First-principles data

We ran r2SCAN+rVV10 on TaC (space group P63/mmc) and found that its ratio of the second-greatest to the greatest of the three principal plasma energies is 1, its share of sunlight that a flat surface absorbs is 33 %, its transmittance of daylight through a film 10 nm thick is 40 %, its plasmonic quality −ε1/ε2 at 633 nm is 0.78, its reflectance at 633 nm is 64 % and its contrast of the reflectance between polarisations at 633 nm is 5 points.
We ran r²SCAN on CrS$_8$Sc$_6$ (space group I4/mmm) and found that its ratio of the second-greatest to the greatest of the three principal plasma energies is 1, its share of sunlight that a flat surface absorbs is 55 %, its transmittance of daylight through a film 200 nm thick is 8 %, its plasmonic quality −ε1/ε2 at 555 nm is 0.00, its reflectance at 555 nm is 8 % and its contrast of the reflectance between polarisations at 555 nm is 4 points.
We ran r2SCAN+rVV10 on GeLi$_4$Pd$_2$Te (space group P$\bar{4}$m2) and found that its ratio of the second-greatest to the greatest of the three principal plasma energies is 1, its share of sunlight that a flat surface absorbs is 51 %, its transmittance of daylight through a film 10 nm thick is 47 %, its plasmonic quality −ε1/ε2 at 633 nm is 0.00, its reflectance at 633 nm is 35 % and its contrast of the reflectance between polarisations at 633 nm is 11 points.
When Cu21OTe16 (space group P1) is calculated with r²SCAN, the ratio of the second-greatest to the greatest of the three principal plasma energies is 0.62, the share of sunlight that a flat surface absorbs is 54 %, the transmittance of daylight through a film 10 nm thick is 64 %, the plasmonic quality −ε1/ε2 at 633 nm is 0.00, the reflectance at 633 nm is 25 % and the contrast of the reflectance between polarisations at 633 nm is 6 points.
We ran r²SCAN on CaZr4P5 (space group R-3m) and found that its ratio of the second-greatest to the greatest of the three principal plasma energies is 1, its share of sunlight that a flat surface absorbs is 49 %, its transmittance of daylight through a film 200 nm thick is 0.00 %, its plasmonic quality −ε1/ε2 at 555 nm is 0.00, its reflectance at 555 nm is 34 % and its contrast of the reflectance between polarisations at 555 nm is 2 points.
We ran r²SCAN on Na$_2$PdSn (space group F$\bar{4}$3m) and found that its ratio of the second-greatest to the greatest of the three principal plasma energies is 1, its share of sunlight that a flat surface absorbs is 31 %, its transmittance of daylight through a film 10 nm thick is 73 %, its plasmonic quality −ε1/ε2 at 633 nm is 2.45, its reflectance at 633 nm is 76 % and its contrast of the reflectance between polarisations at 633 nm is 0 points.
We ran r²SCAN on BaPd (space group P6$_3$/mmc) and found that its ratio of the second-greatest to the greatest of the three principal plasma energies is 1, its share of sunlight that a flat surface absorbs is 56 %, its transmittance of daylight through a film 10 nm thick is 45 %, its plasmonic quality −ε1/ε2 at 633 nm is 0.00, its reflectance at 633 nm is 43 % and its contrast of the reflectance between polarisations at 633 nm is 24 points.
When PtTe$_3$ (space group Ia$\bar{3}$d) is calculated with r2SCAN+rVV10, the ratio of the second-greatest to the greatest of the three principal plasma energies is 1, the share of sunlight that a flat surface absorbs is 24 %, the transmittance of daylight through a film 10 nm thick is 17 %, the plasmonic quality −ε1/ε2 at 532 nm is 0.87, the reflectance at 532 nm is 73 % and the contrast of the reflectance between polarisations at 532 nm is 0 points.
We ran r²SCAN on Al$_2$C$_2$Nd (space group P$\bar{3}$m1) and found that its ratio of the second-greatest to the greatest of the three principal plasma energies is 1, its share of sunlight that a flat surface absorbs is 54 %, its transmittance of daylight through a film 200 nm thick is 1 %, its plasmonic quality −ε1/ε2 at 555 nm is 0.00, its reflectance at 555 nm is 25 % and its contrast of the reflectance between polarisations at 555 nm is 21 points.
We ran r²SCAN on Al$_2$FeMn (space group Pmmm) and found that its ratio of the second-greatest to the greatest of the three principal plasma energies is 0.71, its share of sunlight that a flat surface absorbs is 49 %, its transmittance of daylight through a film 10 nm thick is 25 %, its plasmonic quality −ε1/ε2 at 633 nm is 0.00, its reflectance at 633 nm is 47 % and its contrast of the reflectance between polarisations at 633 nm is 5 points.
When Ge$_3$Na$_5$ (space group P6$_3$/mcm) is calculated with r²SCAN, the ratio of the second-greatest to the greatest of the three principal plasma energies is 0.32, the share of sunlight that a flat surface absorbs is 49 %, the transmittance of daylight through a film 10 nm thick is 57 %, the plasmonic quality −ε1/ε2 at 532 nm is 0.00, the reflectance at 532 nm is 39 % and the contrast of the reflectance between polarisations at 532 nm is 39 points.
We ran r²SCAN on CuLi$_4$Si$_2$Zn (space group P$\bar{6}$m2) and found that its ratio of the second-greatest to the greatest of the three principal plasma energies is 1, its share of sunlight that a flat surface absorbs is 53 %, its transmittance of daylight through a film 10 nm thick is 49 %, its plasmonic quality −ε1/ε2 at 633 nm is 0.00, its reflectance at 633 nm is 31 % and its contrast of the reflectance between polarisations at 633 nm is 2 points.
When CoNiGa2 (space group Fm-3m) is calculated with r2SCAN+rVV10, the ratio of the second-greatest to the greatest of the three principal plasma energies is 1, the share of sunlight that a flat surface absorbs is 44 %, the transmittance of daylight through a film 10 nm thick is 31 %, the plasmonic quality −ε1/ε2 at 633 nm is 0.00, the reflectance at 633 nm is 44 % and the contrast of the reflectance between polarisations at 633 nm is 0 points.
When Al$_4$Ho$_3$Sc$_2$ (space group P6$_3$/mcm) is calculated with r²SCAN, the ratio of the second-greatest to the greatest of the three principal plasma energies is 0.57, the share of sunlight that a flat surface absorbs is 41 %, the transmittance of daylight through a film 10 nm thick is 34 %, the plasmonic quality −ε1/ε2 at 633 nm is 0.41, the reflectance at 633 nm is 58 % and the contrast of the reflectance between polarisations at 633 nm is 6 points.
We ran r2SCAN+rVV10 on AlHf$_3$S$_6$ (space group C2/m) and found that its ratio of the second-greatest to the greatest of the three principal plasma energies is 0.87, its share of sunlight that a flat surface absorbs is 60 %, its transmittance of daylight through a film 10 nm thick is 78 %, its plasmonic quality −ε1/ε2 at 633 nm is 0.00, its reflectance at 633 nm is 27 % and its contrast of the reflectance between polarisations at 633 nm is 29 points.
When N$_6$Si$_2$Ti$_3$ (space group P$\bar{3}$m1) is calculated with r²SCAN, the ratio of the second-greatest to the greatest of the three principal plasma energies is 1, the share of sunlight that a flat surface absorbs is 54 %, the transmittance of daylight through a film 200 nm thick is 10 %, the plasmonic quality −ε1/ε2 at 555 nm is 0.00, the reflectance at 555 nm is 9 % and the contrast of the reflectance between polarisations at 555 nm is 3 points.
We ran r²SCAN on Ag$_8$Ba$_3$ (space group P$\bar{6}$m2) and found that its ratio of the second-greatest to the greatest of the three principal plasma energies is 1, its share of sunlight that a flat surface absorbs is 38 %, its plasmonic quality −ε1/ε2 at 1064 nm is 0.87, its reflectance at 1064 nm is 71 % and its contrast of the reflectance between polarisations at 1064 nm is 24 points.
We ran r²SCAN on Na4Li8Sn3Sb (space group R3m) and found that its ratio of the second-greatest to the greatest of the three principal plasma energies is 1, its share of sunlight that a flat surface absorbs is 61 %, its transmittance of daylight through a film 10 nm thick is 45 %, its plasmonic quality −ε1/ε2 at 633 nm is 0.00, its reflectance at 633 nm is 32 % and its contrast of the reflectance between polarisations at 633 nm is 27 points.
We ran r²SCAN on Cd$_2$GaMg$_5$ (space group I4/mcm) and found that its ratio of the second-greatest to the greatest of the three principal plasma energies is 0.83, its share of sunlight that a flat surface absorbs is 13 %, its transmittance of daylight through a film 10 nm thick is 20 %, its plasmonic quality −ε1/ε2 at 532 nm is 2.36, its reflectance at 532 nm is 86 % and its contrast of the reflectance between polarisations at 532 nm is 6 points.
When ordered LiIn$_{0.5}$Al$_{0.5}$ (space group Pmma) is calculated with r²SCAN, the ratio of the second-greatest to the greatest of the three principal plasma energies is 0.99, the share of sunlight that a flat surface absorbs is 41 %, the transmittance of daylight through a film 10 nm thick is 10 %, the plasmonic quality −ε1/ε2 at 250 nm is 2.58, the reflectance at 250 nm is 79 % and the contrast of the reflectance between polarisations at 250 nm is 1 points.
When Al$_8$Na$_2$Zn$_9$ (space group P6$_3$/mmc) is calculated with r²SCAN, the ratio of the second-greatest to the greatest of the three principal plasma energies is 0.67, the share of sunlight that a flat surface absorbs is 21 %, the transmittance of daylight through a film 10 nm thick is 10 %, the plasmonic quality −ε1/ε2 at 633 nm is 0.90, the reflectance at 633 nm is 80 % and the contrast of the reflectance between polarisations at 633 nm is 4 points.
When AcLa$_2$Po$_3$ (space group Immm) is calculated with r²SCAN, the ratio of the second-greatest to the greatest of the three principal plasma energies is 0.96, the share of sunlight that a flat surface absorbs is 55 %, the transmittance of daylight through a film 10 nm thick is 79 %, the plasmonic quality −ε1/ε2 at 633 nm is 0.05, the reflectance at 633 nm is 25 % and the contrast of the reflectance between polarisations at 633 nm is 4 points.
We ran r²SCAN on Ba$_2$C$_6$N (space group P$\bar{3}$m1) and found that its ratio of the second-greatest to the greatest of the three principal plasma energies is 1, its share of sunlight that a flat surface absorbs is 63 %, its transmittance of daylight through a film 200 nm thick is 4 %, its plasmonic quality −ε1/ε2 at 555 nm is 0.00, its reflectance at 555 nm is 12 % and its contrast of the reflectance between polarisations at 555 nm is 1 points.
We ran r²SCAN on Li3CaSi8 (space group P-3m1) and found that its ratio of the second-greatest to the greatest of the three principal plasma energies is 1, its share of sunlight that a flat surface absorbs is 61 %, its transmittance of daylight through a film 10 nm thick is 51 %, its plasmonic quality −ε1/ε2 at 633 nm is 0.00, its reflectance at 633 nm is 26 % and its contrast of the reflectance between polarisations at 633 nm is 11 points.